Simulation summary

Formula & Space group & Theory & Result \\
\hline
tetragonal ZnAg3Sc4 & P4/mmm & r²SCAN & shortest Sc–Zn distance 2.89 angstrom; shortest Sc–Ag distance 2.95 angstrom \\
monoclinic Li2H4TeO6 & C2/c & r2SCAN+rVV10 & m*_h (16° off [10−1]) 4.2 m_e; hole effective mass along the b axis 4.8 m_e; m*_h (12° off [101]) 24 m_e \\
CsCdAsSe3 & P21/c & r2SCAN+rVV10 & EFG V_zz (Cs) -3.33 ×10²¹ V/m²; Cs quadrupolar asymmetry parameter η_Q 0.81; Cs quadrupolar coupling magnitude 0.276 MHz; highest Cs NQR frequency 0.055 MHz; EFG V_zz (Cd) 6.08 ×10²¹ V/m²; Cd quadrupolar asymmetry parameter η_Q 0.91 \\
tetragonal AuCuZr4 & P4/mmm & r²SCAN & EFG V_zz (Cu) -3.69 ×10²¹ V/m²; Cu quadrupolar asymmetry parameter η_Q 0.00; Cu quadrupolar coupling magnitude 19.6 MHz; highest Cu NQR frequency 9.81 MHz \\
RaSrAm2O6 & P21/m & r²SCAN & shortest Am–O distance 2.16 angstrom; shortest Sr–O distance 2.57 angstrom; shortest Ra–O distance 2.79 angstrom \\
rhombohedral AlAu4Mg2Sr & R-3m & r²SCAN & bulk modulus B 68 GPa \\
trigonal Sn2Fe10NiBa2O22 & P-3m1 & r2SCAN+U & μ_0M 0.32 T \\
monoclinic Au9Mg2 & C2/m & r²SCAN & calculated E_g^SOC 0.00 eV \\